Nb2W6Mo3 (space group C2/m) by DFT-PBEsol (remark: without LO-TO splitting) → highest zone-center phonon 260 cm⁻¹
Ta2Pd (space group Fmmm) by MACE-MPA-0 (machine-learned potential) (remark: without LO-TO splitting) → highest zone-center phonon 142 cm⁻¹
ordered Hf0.6Zr0.4S0.8Se1.2 (space group Cm) by rVV10 (remark: without LO-TO splitting) → highest zone-center phonon 305 cm⁻¹
Ge2PtS2Te2 (space group C2/m) by rVV10 (remark: without LO-TO splitting) → highest zone-center phonon 312 cm⁻¹
FeCo4Ni7 (space group P-1) by SevenNet-0 (machine-learned potential) (remark: without LO-TO splitting) → highest zone-center phonon 306 cm⁻¹
Ba4Mg3Ag (space group P4/mmm) by MACE-MPA-0 (machine-learned potential) (remark: without LO-TO splitting) → highest zone-center phonon 150 cm⁻¹
TiNbGe (space group P4/nmm) by DFT-PBEsol (remark: without LO-TO splitting) → highest zone-center phonon 377 cm⁻¹
Pb5Sn2S7 (space group P-1) by PET-OMat-S (machine-learned potential) (remark: without LO-TO splitting) → highest zone-center phonon 211 cm⁻¹
Rh3Ni2CuAl6 (space group C2/m) by DFT-PBEsol (remark: without LO-TO splitting) → highest zone-center phonon 370 cm⁻¹
PdNi5 (space group P-6m2) by MACE-MPA-0 (machine-learned potential) (remark: without LO-TO splitting) → highest zone-center phonon 277 cm⁻¹
HfTiSi (space group P-62m) by DFT-PBEsol (remark: without LO-TO splitting) → highest zone-center phonon 444 cm⁻¹
CaZnP (space group C2/m) by DFT-PBEsol (remark: without LO-TO splitting) → highest zone-center phonon 290 cm⁻¹
In3Ga2P2Sb3 (space group R3m) by DFT-PBEsol (remark: without LO-TO splitting) → highest zone-center phonon 311 cm⁻¹
Fe4Pt3Ni (space group P4/mmm) by PET-OMat-S (machine-learned potential) (remark: without LO-TO splitting) → highest zone-center phonon 281 cm⁻¹
CrWCN (space group P3m1) by DFT-PBEsol (remark: without LO-TO splitting) → highest zone-center phonon 726 cm⁻¹
FeIr2 (space group P-3m1) by MACE-MPA-0 (machine-learned potential) (remark: without LO-TO splitting) → highest zone-center phonon 258 cm⁻¹